DFT results

Cd-doped GaP (F-43m, 6.25% of Ga sites substituted, 1.5×10²¹ cm⁻³) (neutral dopants arranged periodically, fixed undoped r2SCAN cell, without spin-orbit interaction) was studied in r²SCAN (remark: the same calculation in HSE06 missed its lab check), where its optical effective mass of the holes equals 0.510 m_e and its unscreened plasma energy equals 2.04 eV.
Within HSE, the B-Mg pair (B_Si–Mg_Si) in beta-silicon nitride (charge -2, spin 1/2, about Cs symmetry, nucleus: N with 1 B at 1.60 Å and 2 Si at 1.72 to 1.73 Å, 2.52 Å from the atom with the most spin, mean of 2 alike) is found to have a principal ¹⁴N hyperfine value (smallest in size) of 5.33 MHz, a principal ¹⁴N hyperfine value (middle in size) of 5.37 MHz, a principal ¹⁴N hyperfine value (largest in size) of 11.8 MHz and a core-polarization part of the isotropic ¹⁴N hyperfine coupling of -1.84 MHz.
Ta impurity at the fcc-Cu Σ13(431)[-111] STGB (1 solute atom per 0.98 nm²) was studied in RPBE (remark: only its sign in r2SCAN was checked against measurements), where its Rice-Wang change in the work of separation per solute atom (negative if embrittling) (solute at its most stable site on either fracture surface) equals 0.14 eV.
A free-standing 1.28 nm thick (100) film of NiSi in Pnma (20 atomic layers, both faces Si-terminated and cut 0.87 Å above the next Ni layer, with 5.4 N atoms/nm² adsorbed in an ordered layer on the top face, 300 K, current along [010]) was studied in PBEsol on rescaled r2SCAN geometries (remark: not checked against measurements; partly reconstructed from the ideal cut; functionals differ widely on its moments), where its ballistic conductance per width equals 8.79 G₀/nm, its ballistic conductance per cross-sectional area equals 0.534 ×10¹⁵ S/m², its ratio to the bulk's ballistic conductance per area equals 0.925, its ratio to the bulk's conductivity (at the same constant relaxation time) equals 0.487 and its ratio to the clean film's ballistic conductance (along the same crystal direction) equals 1.01.